First-principles data

Formula, System, Method, Remark, "IR band strength lost per cell, taken as that of one line with the same peak amplitude [km/mol]"
α-cristobalite SiO2(101) with 4.9 single silanols per nm², "loss peak (mostly the O-H stretch of hydrogen-bonded OH bonded to Si; the lower in wavenumber of 2 such) in the infrared difference spectrum (after less before, reacting groups only, field normal to the surface, 20 cm-1 line width) of the step Hf-O-H* + ZnEt2 → Hf-O-ZnEt* + C2H6 (earlier: HfCl4 binds at O-H and loses Cl as HCl, then H2O replaces the grafted group's Cl with OH, releasing HCl (three times)), 1.6 nm² cell", r2SCAN+rVV10, not checked against measurements; the product may have lower forms, 67